Calculated properties

formula	symmetry	case	method	result
PtAu3	P4/mmm	(110) face, 4.1 Å film	r²SCAN	mean distance to the nearest neighbour 2.782 Å; distance between the film's outermost nuclei 2.143 Å; shortest distance between two atoms 2.686 Å
CsLiPbSe2	-	(001) film, about 10 Å thick (on the ordered crystal's own axes), with K for the outermost Cs	PBEsol	mean distance to the nearest neighbour 2.749 Å; height between the outermost atoms 6.115 Å; distance from a replaced site to the nearest atom of the rest of the film 3.272 Å
face-centered cubic Pd	-	(311) face, 10.5 Å film	r²SCAN	mean distance to the nearest neighbour 2.702 Å; distance between the film's outermost nuclei 9.217 Å; shortest distance between two atoms 2.672 Å
BaCrS3	P6_3/mmc	(10-10) face, 5.7 Å film	PBEsol	mean distance to the nearest neighbour 2.478 Å; distance between the film's outermost nuclei 3.702 Å; shortest distance between two atoms 2.303 Å